Calculated properties

- intermetallic MgZr$_{6}$Sn (P$\bar{6}$m2, #187): DFT (r2SCAN) C$_{11}$ 156 GPa, C$_{12}$ 67.6 GPa, C$_{13}$ 56.2 GPa, C$_{33}$ 179 GPa, C$_{44}$ 44.1 GPa
- C$_{24}$H$_{20}$BNa (I$\bar{4}$2m, #121): r²SCAN+rVV10 C$_{11}$ 15.3 GPa, C$_{12}$ 8.8 GPa, C$_{13}$ 9.0 GPa, C$_{33}$ 19.4 GPa, C$_{44}$ 8.3 GPa, C$_{66}$ 5.6 GPa
- intermetallic BaSr$_{3}$Ag$_{2}$ (C2/m, #12): DFT (r2SCAN) C$_{44}$ 11.4 GPa, C$_{55}$ 8.5 GPa, C$_{66}$ 9.9 GPa, C$_{15}$ 1.8 GPa, C$_{25}$ -0.1 GPa, C$_{35}$ 0.0 GPa
- LaPt3Ga4 (P4/mmm): DFT (r2SCAN) C$_{11}$ 168 GPa, C$_{12}$ 95.5 GPa, C$_{13}$ 116 GPa, C$_{33}$ 162 GPa, C$_{44}$ 33.0 GPa, C$_{66}$ 11.2 GPa
- CuH$_{10}$As$_{4}$O$_{16}$ (P$\bar{1}$, #2): r²SCAN+rVV10 C$_{24}$ 13.7 GPa, C$_{25}$ -6.6 GPa, C$_{26}$ -0.8 GPa, C$_{34}$ 7.4 GPa, C$_{35}$ 3.9 GPa, C$_{36}$ -5.9 GPa
- Ni$_{2}$P$_{3}$O$_{10}$ (P2$_{1}$/m, #11): r²SCAN+U C$_{46}$ 1.4 GPa
- SiSe (C2, #5): r²SCAN+rVV10 C$_{44}$ 2.6 GPa, C$_{55}$ 17.9 GPa, C$_{66}$ 11.7 GPa, C$_{15}$ -3.9 GPa, C$_{25}$ 1.3 GPa, C$_{35}$ -0.1 GPa
- C$_{24}$H$_{24}$O$_{18}$Yb$_{2}$ (P$\bar{1}$, #2): r²SCAN+rVV10 C$_{44}$ 8.6 GPa, C$_{55}$ 10.4 GPa, C$_{66}$ 14.1 GPa, C$_{14}$ -2.3 GPa, C$_{15}$ 4.6 GPa, C$_{16}$ -2.2 GPa
- Ca$_{5}$NbN$_{4}$F$_{2}$ (Amm2, #38): DFT (r2SCAN) C$_{44}$ 24.0 GPa, C$_{55}$ 21.8 GPa, C$_{66}$ 37.1 GPa
- intermetallic Ti$_{4}$VGa$_{3}$ (I4/mmm, #139): DFT (r2SCAN) C$_{11}$ 244 GPa, C$_{12}$ 42.6 GPa, C$_{13}$ 122 GPa, C$_{33}$ 167 GPa, C$_{44}$ 99.2 GPa, C$_{66}$ 27.0 GPa
- scandium zinc nitride Sc$_{3}$ZnN (R$\bar{3}$c, #167): DFT (r2SCAN) C$_{11}$ 217 GPa, C$_{12}$ 66.9 GPa, C$_{13}$ 50.2 GPa, C$_{33}$ 231 GPa, C$_{44}$ 72.0 GPa, C$_{14}$ 1.7 GPa
- intermetallic RhCuAl$_{2}$ (Cmme, #67): DFT (r2SCAN) C$_{11}$ 349 GPa, C$_{12}$ 95.0 GPa, C$_{13}$ 84.3 GPa, C$_{22}$ 329 GPa, C$_{23}$ 99.3 GPa, C$_{33}$ 335 GPa
- tantalum germanide Ta$_{10}$Ge$_{7}$ (P$\bar{3}$1m, #162): DFT (r2SCAN) C$_{11}$ 360 GPa, C$_{12}$ 138 GPa, C$_{13}$ 123 GPa, C$_{33}$ 354 GPa, C$_{44}$ 81.2 GPa, C$_{15}$ 12.5 GPa
- Li2Tl (Cmcm): DFT (r2SCAN) C$_{11}$ 59.0 GPa, C$_{12}$ 21.6 GPa, C$_{13}$ -2.5 GPa, C$_{22}$ 39.5 GPa, C$_{23}$ 23.4 GPa, C$_{33}$ 71.6 GPa
- intermetallic V$_{3}$Sn (Cmcm, #63): DFT (r2SCAN) C$_{11}$ 203 GPa, C$_{12}$ 94.5 GPa, C$_{13}$ 104 GPa, C$_{22}$ 170 GPa, C$_{23}$ 29.9 GPa, C$_{33}$ 249 GPa
- intermetallic ErAgPb (P$\bar{6}$2m, #189): DFT (r2SCAN) C$_{11}$ 116 GPa, C$_{12}$ 46.4 GPa, C$_{13}$ 61.2 GPa, C$_{33}$ 115 GPa, C$_{44}$ 44.3 GPa